{"formula": "hcp rubidium", "xc": "PBEsol", "longitudinal speed of sound in a polycrystal [km/s]": 1.576, "transverse speed of sound in a polycrystal [km/s]": 0.722, "elastic Debye temperature [K]": 54.76, "experiment": "Rb (Im-3m): longitudinal speed of sound 1.43 km/s (298 K); Rb (bcc, Im-3m): transverse speed of sound 770 m/s, Debye temperature 56 K"}
{"formula": "MnB", "sg": "Cmcm", "xc": "HSE06", "density of states within about 0.2 eV of the Fermi level [states/eV per atom]": 0.258, "spin polarisation near the Fermi level [%]": -22.29, "largest spin moment on one atom [μB]": 3.197}
{"formula": "trigonal InGaAlAs₃", "sg": "P3m1", "xc": "PBEsol", "shear modulus (Hill average) [GPa]": 35.08, "Young's modulus (Hill average) [GPa]": 89.10, "elastic constant C11 [GPa]": 116.1, "elastic constant C12 [GPa]": 40.03, "elastic constant C13 [GPa]": 34.82}
{"formula": "cubic Ba₂ZrNbO₆", "sg": "Fm-3m", "case": "under an applied pressure of 6 GPa", "xc": "HSEsol", "theoretical band gap [eV]": 0.00}
{"formula": "tetragonal Ba₂CoAuN", "sg": "P4/mmm", "xc": "SOGGA", "remark": "without LO-TO splitting", "highest zone-center phonon [cm⁻¹]": 834}
{"formula": "orthorhombic Sc₃AlC", "sg": "Cmmm", "xc": "PBEsol", "density of states within about 0.2 eV of the Fermi level [states/eV per atom]": 0.617}
{"formula": "trigonal Al₃As₂Sb", "sg": "P31m", "xc": "r2SCAN", "formation energy [eV per atom]": -0.48}
{"formula": "trigonal Cd₃Zn₃S₂Se₄", "sg": "P3m1", "case": "-1.6% [1-100] uniaxial strain", "xc": "M06-SX", "theoretical band gap [eV]": 1.82}